First-principles data

| compound | space group | system | functional | remark | E_form [eV per atom] | experimental value |
|---|---|---|---|---|---|---|
| cubic As₂Ir₂O₇ | Fd3̄m, No. 227 | - | r2SCAN meta-GGA | - | -0.84 | - |
| monoclinic K₄ThO₄ | C2/m, No. 12 | - | HSE06 hybrid DFT | - | -2.06 | - |
| orthorhombic InNbF₈ | Amm2, No. 38 | - | PET-MAD-S 1.6+D3(BJ) (machine-learned potential) | - | -3.09 | - |
| tetragonal ZnIn₂GeAs₄ | I4̄2m, No. 121 | - | SG4 | - | -0.09 | - |
| Ag2HgSiS2Se2 | C2 | - | WC | doubtful: it includes the strain energy of another functional's geometry | -0.28 | - |
| tetragonal Ba₄Bi₂S | I4/mmm, No. 139 | - | HSE06 hybrid DFT | - | -1.37 | - |
| Nb2Ru5Al | Pmmm | - | DFT-LDA | doubtful: it includes the strain energy of another functional's geometry | -0.23 | - |
| tetragonal SrAg₂S₂ | I4/mmm, No. 139 | - | PBEsol+D3 | - | -0.95 | - |
| C14H4I6N4 | P-1 | - | rVV10 | - | 0.07 | - |
| monoclinic ordered PbS₀.₆₂₅Se₀.₃₇₅ | C2/m, No. 12 | C2/m order with 46% unlike pairs | DFT (PBEsol) | - | -0.54 | - |
| rhombohedral Zr₂PbB | R3̄m, No. 166 | - | r²SCAN+rVV10 | - | -0.61 | - |
| Cd2SnGeP3As | Pc | - | DFT (PBEsol) | - | -0.03 | - |
| orthorhombic GeH₃Br | Cmc2₁, No. 36 | - | DFT-LDA | - | -0.23 | - |
| CuAgSb2O4 | P1 | - | MACE-MPA-0 (machine-learned potential) | - | -0.98 | - |
| Sc2In2N3F3 | C2 | - | DFT-LDA | doubtful: it includes the strain energy of another functional's geometry | -1.98 | - |
| tetragonal MoPd₅Te | P4/mmm, No. 123 | - | r2SCAN meta-GGA | - | -0.06 | - |
| hexagonal Pt₂Sn₃ | P6₃/mmc, No. 194 | - | r2SCAN meta-GGA | - | -0.51 | - |
| rhombohedral Bi₂LaAlO₆ | R3, No. 146 | - | MACE-MPA-0+D3(BJ) (machine-learned potential) | - | -2.35 | - |
| hexagonal Zr₆MnSn₂ | P6̄2m, No. 189 | - | r2SCAN meta-GGA | - | -0.36 | - |
| rhombohedral Ge₃Sn₆C | R3m, No. 160 | - | r2SCAN meta-GGA | - | 0.35 | - |
| monoclinic C₅Cl₂BrI₂N | P2₁/c, No. 14 | - | r²SCAN+D3(BJ) | - | 0.04 | - |
| cubic RbKHgSb | F4̄3m, No. 216 | - | MS-B86bl | - | -0.21 | - |
| monoclinic Hf₄Pt₃Co | Pm, No. 6 | - | HSE06 hybrid DFT | - | -0.96 | - |
| triclinic C₁₀H₈BrNO₂S | P1̄, No. 2 | - | r²SCAN+D3(BJ) | - | -0.11 | - |
| Li2YScTe4 | Imma | - | BLYP | doubtful: it includes the strain energy of another functional's geometry | -1.34 | - |
| orthorhombic Cr₃Ir | Immm, No. 71 | - | RPA@PBEsol | doubtful: it includes the strain energy of another functional's geometry | 0.02 | - |
| monoclinic Mo₄SSe₃Te₄ | Cm, No. 8 | - | revTPSS | doubtful: it includes the strain energy of another functional's geometry | -0.51 | - |
| rhombohedral TlCrF₆ | R3̄, No. 148 | - | DFT (PBEsol) | - | -2.20 | - |
| tetragonal Na₂O | P4₂/mnm, No. 136 | - | RPA@r²SCAN | doubtful: it includes the strain energy of another functional's geometry | -1.37 | Na2O (Fm-3m): formation enthalpy = -99 kcal/mol (298 K) |
| monoclinic NbS₂ | C2/m, No. 12 | - | rev-vdW-DF2 | - | -1.19 | NbS2 (phase not stated): formation enthalpy = -356 kJ/mol (298.15 K) |
| La12In3Al | P4/mmm | - | PET-MAD-S 1.6 (machine-learned potential) | - | -0.33 | - |
| monoclinic In₅GaSe₆ | Cm, No. 8 | - | DFT-LDA | doubtful: it includes the strain energy of another functional's geometry | -0.50 | - |